DFT results

interfacial N dangling bond backed by two Si and one Ga, with F added, in Si$_3$N$_4$ on the polar faces of Al$_{0.25}$Ga$_{0.75}$N, d = 1.1 Å into a-Si$_3$N$_4$ from the metal-polar (0001) Al$_{0.25}$Ga$_{0.75}$N interface (#1)
functional: HISS
remark: one site in one model; a metastable level in HSE06; a lower structure may be missing; the passivant doesn't stay bonded at the defect; the defect moves or rebonds away from this site; the carrier is trapped on other atoms nearby; the same calculation in HSE06 missed its lab check
Fermi level position above the Al$_{0.25}$Ga$_{0.75}$N VBM where the stable charge state changes between +1 and -1: 1.42 eV

substitutional Ga on the Si site near the interface of SiO$_2$ on the polar faces of Al$_{0.25}$Ga$_{0.75}$N, 6.0 Å inside a-SiO$_2$, from interface 1, the metal face (0001) of Al$_{0.25}$Ga$_{0.75}$N against SiO$_2$, at a 4-fold O-coordinated site
functional: HSE06 hybrid DFT
remark: one site in one model; involves a charge at which the stack's own anions bond to each other; this method missed its lab check
Fermi level position above the Al$_{0.25}$Ga$_{0.75}$N VBM where the stable charge state changes between +1 and 0: 0.29 eV
trap depth below the Al$_{0.25}$Ga$_{0.75}$N conduction band edge, +1/0 transition: 3.43 eV
+1/0 trap level above the valence band edge of amorphous SiO$_2$: 1.31 eV
E$_C$ − E$_t$ (+1/0, a-SiO$_2$): 6.16 eV

aluminum vacancy near the Al$_2$O$_3$/Al$_{0.25}$Ga$_{0.75}$N(0001) interface, 4.1 Å into Al$_{0.25}$Ga$_{0.75}$N from interface 2, N-face Al$_{0.25}$Ga$_{0.75}$N (000$\bar{1}$) / Al$_2$O$_3$, 4-fold N coordination
functional: HSE06 hybrid DFT
remark: one site in one model; this method missed its lab check
Fermi level position above the Al$_{0.25}$Ga$_{0.75}$N VBM where the stable charge state changes between 0 and -1: 1.49 eV
trap depth below the Al$_{0.25}$Ga$_{0.75}$N conduction band edge, 0/-1 transition: 2.22 eV
0/-1 trap level above the valence band edge of amorphous Al$_2$O$_3$: 2.53 eV
E$_C$ − E$_t$ (0/-1, a-Al$_2$O$_3$): 2.90 eV
Fermi level position above the Al$_{0.25}$Ga$_{0.75}$N VBM where the stable charge state changes between -1 and -2: 1.99 eV
trap depth below the Al$_{0.25}$Ga$_{0.75}$N conduction band edge, -1/-2 transition: 1.72 eV